Simulation summary

| Formula | System | Method | Remark | Result |
|---|---|---|---|---|
| interstitial O near the interface of amorphous HfO2 on amorphous InGaZn4O7 | 0.1 Å into the amorphous HfO2 from interface 2, bonded to 1 O at charge +2, bonded to 2 Hf + 1 In at charge -2 | TASK | one site in one model; a metastable level in HSE06; the defect moves or rebonds away from this site; its depth differs with its charge; the same calculation in HSE06 missed its lab check | Et − Ev (0/-1), a-InGaZn₄O₇ 1.27 eV |
| defect complex of W_Zn and H near the interface of amorphous Al₂O₃ on amorphous InGaZn₄O₇ | within non-crystalline InGaZn₄O₇, 6.9 Å from interface no. 1 | HISS | one site in one model; the glass itself may hold the carrier; not checked against measurements | Et − Ev (+5/+4), a-InGaZn₄O₇ 2.75 eV |